First-principles data

formula & case & functional & remark & Φ (with adsorbate) [eV] \\
\hline
NH-terminated TiN(111) (1 ML of NH on the sites of the next N layer) & reacted HCl (split into Cl (with no bond to the surface) and H (on N)), surface coverage 1.08 nm⁻² & r²SCAN on r²SCAN+rVV10 geometries & an idealized termination; other products may be lower & 4.61 \\
clean (111) surface of rhodium & adsorbed product of the step Pt(MeCp)Me3 → Pt(MeCp)Me2* + Me*, surface coverage 1.01 nm⁻² & r²SCAN on r²SCAN+rVV10 geometries & the product may have lower forms & 3.85 \\
clean (111) surface of iridium & intact adsorbed SiMe3(NHSiMe3), surface coverage 0.98 nm⁻² & r²SCAN on r²SCAN+rVV10 geometries & at best metastable, as a reacted form is lower & 4.86 \\
clean (110) surface of tantalum & reacted Ru(EtCp)2 (split into C14H17Ru (on Ta) and H (on Ta)), surface coverage 0.81 nm⁻² & r²SCAN on r²SCAN+rVV10 geometries & other products may be lower & 3.45 \\
Ru(0001), with a quarter layer of O in hcp hollows (2×2) & intact adsorbed NH, coverage 0.99 per nm² & r²SCAN on r²SCAN+rVV10 geometries & - & 4.98 \\
clean (111) surface of aluminum & intact adsorbed NO, surface coverage 0.91 nm⁻² & r²SCAN on r²SCAN+rVV10 geometries & at best metastable, as a reacted form is lower & 4.45 \\
Mo(110)-(2×1) with 0.5 ML of O in threefold hollow sites & reacted SiH2(NEt2)2 (split into C8H21N2Si (on O) and H (on Mo)), surface coverage 0.55 nm⁻² & r²SCAN on r²SCAN+rVV10 geometries & other products may be lower & 4.35 \\
bare cubic TaN(100), distorted & intact adsorbed SiCl4, coverage 0.65 per nm² & r²SCAN on r²SCAN+rVV10 geometries & the thin slab distorts; the surface is metastable, as it has a lower form; partly dissociated, with a bond stretched by over 18%; at best metastable, as a reacted form is lower & 4.03 \\